{"compound": "AlP:Be (F-43m, N_Be = 3.8×10²⁰ cm⁻³, 1.56% of Al sites)", "system": "neutral dopants in a periodic supercell, undoped r2SCAN lattice parameters, without SOC", "method": "HSE06 on r²SCAN geometries", "remark": "not checked against measurements", "shift of the valence band maximum on doping, referenced to the host atomic cores [eV]": 0.075, "retained spectral weight at the valence band maximum (VBM) [%]": 95, "Be character of the VBM [%]": 0.8, "shift of the conduction band minimum on doping, referenced to the host atomic cores [eV]": 0.039, "band-unfolding weight of the CBM state [%]": 100, "percentage contribution of beryllium to the conduction band minimum (CBM) [%]": 0.4}
{"compound": "GaN (P63mc) with Ti on 6.25% of the Ga sites (2.7×10²¹ cm⁻³)", "system": "periodic array of neutral dopants, at the undoped r2SCAN lattice, site symmetry m, no spin-orbit coupling", "method": "TASK on r²SCAN geometries", "remark": "not checked against measurements; another form is close in energy, and other methods may prefer it; dopant states pin the Fermi level, so the carrier count is an estimate", "shift of the valence band maximum on doping, referenced to the host atomic cores [eV]": -0.113, "retained spectral weight at the valence band maximum (VBM) [%]": 87, "Ti character of the VBM [%]": 0.7, "exchange splitting of the valence band maximum (minority minus majority spin) [eV]": 0.005, "shift of the conduction band minimum on doping, referenced to the host atomic cores [eV]": 0.098, "band-unfolding weight of the CBM state [%]": 96}